{"compound": "monoclinic disilver carbonate(11-1)", "system": "top layer Ag, then 2 O, from the bulk band edges", "method": "HSE06 hybrid DFT", "conduction band minimum below the vacuum level [eV]": 4.05}
{"compound": "C3H9AsN6O4", "space_group": "P-1", "system": "(011) surface, ending in H over H2O2, from the bulk band edges", "method": "r2SCAN+rVV10", "conduction band minimum below the vacuum level [eV]": 1.75}
{"compound": "Rh2O3(II)-type diindium trioxide(100)", "system": "top layer O, then In, from the bulk band edges", "method": "HSE06 hybrid DFT", "conduction band minimum below the vacuum level [eV]": 4.48, "lab value": "In2O3 (Ia-3): electron affinity = 4.3 eV"}
{"compound": "TlPbI3 (thallium lead triiodide)", "space_group": "Cmcm", "system": "(010) facet, top layer half a layer of Tl, then 2 I, from the bulk band edges", "method": "HSE06 hybrid DFT", "conduction band minimum below the vacuum level [eV]": 2.95}
{"compound": "Ag2GeSe2S", "space_group": "Cmc21", "system": "(100) surface, ending in Se over Ag, from the bulk band edges", "method": "HSE06 hybrid DFT", "conduction band minimum below the vacuum level [eV]": 4.73}
{"compound": "perovskite YGaO3(100)", "space_group": "Pnma", "system": "top layer 2 O, then Y, from the bulk band edges", "method": "r2SCAN meta-GGA", "conduction band minimum below the vacuum level [eV]": 2.24}
{"compound": "Ag2MnGeS4", "space_group": "I-4", "system": "(110) surface, ending in half a plane of AgMn over S, from the bulk band edges", "method": "HSE06 hybrid DFT", "conduction band minimum below the vacuum level [eV]": 4.56}
{"compound": "Te (tellurium)", "space_group": "R-3", "system": "(02-21) facet, top layer Te, then Te, from the bulk band edges", "method": "HSE06 hybrid DFT", "conduction band minimum below the vacuum level [eV]": 4.30, "lab value": "Te (hexagonal, P3121): electron affinity = 4.44 eV"}
{"compound": "LaAgTiO4 (lanthanum silver titanium oxide)", "space_group": "P4/nmm", "system": "(100) facet, top layer LaAgTiO4, then LaAgTiO4, from the bulk band edges", "method": "HSE06 hybrid DFT", "conduction band minimum below the vacuum level [eV]": 3.14}
{"compound": "CaGa2As2", "space_group": "R-3m", "system": "(01-12) surface, ending in half a plane of Ca over Ga, from the bulk band edges", "method": "HSE06 hybrid DFT", "conduction band minimum below the vacuum level [eV]": 2.03}
{"compound": "Zn(N3)2 (zinc diazide)", "space_group": "P2_1/c", "system": "(001) facet, top layer N, then N, N (out of 3 N), N, 2 N (out of 3 N), Zn and N, from the bulk band edges", "method": "r2SCAN+rVV10", "conduction band minimum below the vacuum level [eV]": 3.51}
{"compound": "Dy2O2(CN2)", "space_group": "P-3m1", "system": "(10-10) facet, top layer half a layer of CN2, then DyO, from the bulk band edges", "method": "HSE06 hybrid DFT", "remark": "4f levels left out", "conduction band minimum below the vacuum level [eV]": 1.37}